Computed values

Formula & Space group & Functional & Density of states at the Fermi energy [per eV per atom] \\
\hline
Ag$_{3}$F & Pmm2, No. 25 & r2SCAN & 0.17 \\